First-principles data

compound & symmetry & theory & result \\
\hline
La2Au3Al & Pmm2 & r²SCAN & mean net atomic charge of La from Bader analysis 1.60 e; mean net atomic charge of Au from Bader analysis -1.40 e; mean net atomic charge of Al from Bader analysis 0.99 e \\
UAu2Si2 & #129 & r²SCAN & mean net atomic charge of U from Bader analysis 1.66 e; mean net atomic charge of Au from Bader analysis -1.28 e; mean net atomic charge of Si from Bader analysis 0.45 e \\
cubic BaTiO3 & Pm-3m & r²SCAN & mean net atomic charge of Ba from Bader analysis 1.57 e; mean net atomic charge of Ti from Bader analysis 2.32 e; mean net atomic charge of O from Bader analysis -1.30 e \\
Tl3Re2OCl10 & I4/mmm & r²SCAN+rVV10 & mean net atomic charge of Tl from Bader analysis 0.81 e; mean net atomic charge of Re from Bader analysis 2.04 e; mean net atomic charge of O from Bader analysis -0.92 e; mean net atomic charge of Cl from Bader analysis -0.56 e \\
Ba3SrMg8 & R3m & r²SCAN & mean net atomic charge of Ba from Bader analysis 0.92 e; mean net atomic charge of Sr from Bader analysis 1.20 e; mean net atomic charge of Mg from Bader analysis -0.50 e \\
tricesium hexafluoroaluminate & #148 & r²SCAN & mean net atomic charge of Cs from Bader analysis 0.92 e; mean net atomic charge of Al from Bader analysis 2.63 e; mean net atomic charge of F from Bader analysis -0.90 e \\
Ge4Se9 & #29 & r²SCAN+rVV10 & mean net atomic charge of Ge from Bader analysis 1.01 e; mean net atomic charge of Se from Bader analysis -0.45 e \\
Ca2VWO6 & #12 & r²SCAN+U & mean net atomic charge of Ca from Bader analysis 1.62 e; mean net atomic charge of V from Bader analysis 1.71 e; mean net atomic charge of W from Bader analysis 3.07 e; mean net atomic charge of O from Bader analysis -1.33 e \\
La2Cr2Si2N & #12 & r²SCAN & mean net atomic charge of La from Bader analysis 1.49 e; mean net atomic charge of Cr from Bader analysis 0.61 e; mean net atomic charge of Si from Bader analysis -1.24 e; mean net atomic charge of N from Bader analysis -1.72 e \\
Rb4Sr2TiAs4 & #9 & r²SCAN+rVV10 & mean net atomic charge of Rb from Bader analysis 0.71 e; mean net atomic charge of Sr from Bader analysis 1.42 e; mean net atomic charge of Ti from Bader analysis 1.47 e; mean net atomic charge of As from Bader analysis -1.78 e \\
CuMg6ZnO8 & #123 & r²SCAN+U & mean net atomic charge of Cu from Bader analysis 1.09 e; mean net atomic charge of Mg from Bader analysis 1.75 e; mean net atomic charge of Zn from Bader analysis 1.30 e; mean net atomic charge of O from Bader analysis -1.61 e \\
C8H12CdN6S4 & #14 & r²SCAN+rVV10 & mean net atomic charge of Cd from Bader analysis 1.20 e; mean net atomic charge of C from Bader analysis 0.42 e; mean net atomic charge of N from Bader analysis -1.31 e; mean net atomic charge of H from Bader analysis 0.23 e; mean net atomic charge of S from Bader analysis 0.14 e \\
ordered RbSe0.5S1.5 & #15 & r²SCAN+rVV10 & mean net atomic charge of Rb from Bader analysis 0.81 e; mean net atomic charge of Se from Bader analysis 0.08 e; mean net atomic charge of S from Bader analysis -0.57 e \\
ordered Ba0.5Sr0.5La2O4 & #26 & r²SCAN & mean net atomic charge of Ba from Bader analysis 1.52 e; mean net atomic charge of Sr from Bader analysis 1.58 e; mean net atomic charge of La from Bader analysis 2.06 e; mean net atomic charge of O from Bader analysis -1.42 e \\
SrNbTeO6 & #163 & r²SCAN & mean net atomic charge of Sr from Bader analysis 1.72 e; mean net atomic charge of Nb from Bader analysis 2.76 e; mean net atomic charge of Te from Bader analysis 2.97 e; mean net atomic charge of O from Bader analysis -1.24 e \\
ScCu2Si3 & #12 & r²SCAN & mean net atomic charge of Sc from Bader analysis 1.60 e; mean net atomic charge of Cu from Bader analysis -0.60 e; mean net atomic charge of Si from Bader analysis -0.14 e \\
HfZrAs & #62 & r²SCAN & mean net atomic charge of Hf from Bader analysis 0.69 e; mean net atomic charge of Zr from Bader analysis 1.14 e; mean net atomic charge of As from Bader analysis -1.83 e \\
Ag2Te2O7 & Imma & r²SCAN & mean net atomic charge of Ag from Bader analysis 0.78 e; mean net atomic charge of Te from Bader analysis 3.41 e; mean net atomic charge of O from Bader analysis -1.20 e \\
C5H11N2O5P & #2 & r²SCAN+rVV10 & mean net atomic charge of C from Bader analysis 0.32 e; mean net atomic charge of H from Bader analysis 0.42 e; mean net atomic charge of P from Bader analysis 3.87 e; mean net atomic charge of O from Bader analysis -1.47 e; mean net atomic charge of N from Bader analysis -1.36 e \\
KBaCrS4 & #11 & r²SCAN+rVV10 & mean net atomic charge of K from Bader analysis 0.85 e; mean net atomic charge of Ba from Bader analysis 1.48 e; mean net atomic charge of Cr from Bader analysis 1.34 e; mean net atomic charge of S from Bader analysis -0.92 e \\
Ho7Co4InGe12 & P4/m & r²SCAN & mean net atomic charge of Ho from Bader analysis 1.53 e; mean net atomic charge of Co from Bader analysis -0.50 e; mean net atomic charge of In from Bader analysis -0.48 e; mean net atomic charge of Ge from Bader analysis -0.69 e \\
Ni6CuAl3 & #11 & r²SCAN & mean net atomic charge of Ni from Bader analysis -0.94 e; mean net atomic charge of Cu from Bader analysis -0.16 e; mean net atomic charge of Al from Bader analysis 1.93 e \\
In3GaBi2 & Pmc21 & r²SCAN+rVV10 & mean net atomic charge of In from Bader analysis 0.19 e; mean net atomic charge of Ga from Bader analysis 0.02 e; mean net atomic charge of Bi from Bader analysis -0.29 e \\
Sc3Fe7Ga2 & R-3m & r²SCAN & mean net atomic charge of Sc from Bader analysis 1.50 e; mean net atomic charge of Fe from Bader analysis -0.50 e; mean net atomic charge of Ga from Bader analysis -0.48 e \\
MgFeIr4Ga2 & #123 & r²SCAN & mean net atomic charge of Mg from Bader analysis 1.63 e; mean net atomic charge of Fe from Bader analysis 0.89 e; mean net atomic charge of Ir from Bader analysis -1.03 e; mean net atomic charge of Ga from Bader analysis 0.80 e \\
Sc4AgAuGa2 & #166 & r²SCAN & mean net atomic charge of Sc from Bader analysis 1.53 e; mean net atomic charge of Ag from Bader analysis -1.31 e; mean net atomic charge of Au from Bader analysis -1.93 e; mean net atomic charge of Ga from Bader analysis -1.44 e \\
La3Ni2Pd2Ge4 & #71 & r²SCAN & mean net atomic charge of La from Bader analysis 1.58 e; mean net atomic charge of Ni from Bader analysis -0.35 e; mean net atomic charge of Pd from Bader analysis -0.90 e; mean net atomic charge of Ge from Bader analysis -0.56 e \\
LuNiGe & #62 & r²SCAN & mean net atomic charge of Lu from Bader analysis 1.62 e; mean net atomic charge of Ni from Bader analysis -0.70 e; mean net atomic charge of Ge from Bader analysis -0.92 e \\
Pu5Ir3 & I4/mcm & r²SCAN & mean net atomic charge of Pu from Bader analysis 1.04 e; mean net atomic charge of Ir from Bader analysis -1.74 e \\
Ag2AlCl6 & #15 & r²SCAN+rVV10 & mean net atomic charge of Ag from Bader analysis 0.76 e; mean net atomic charge of Al from Bader analysis 2.46 e; mean net atomic charge of Cl from Bader analysis -0.66 e \\
AgZn8 & #139 & r²SCAN & mean net atomic charge of Ag from Bader analysis -0.34 e; mean net atomic charge of Zn from Bader analysis 0.04 e \\
MgNiIr2B & #123 & r²SCAN & mean net atomic charge of Mg from Bader analysis 1.65 e; mean net atomic charge of Ni from Bader analysis 0.10 e; mean net atomic charge of Ir from Bader analysis -0.84 e; mean net atomic charge of B from Bader analysis -0.08 e \\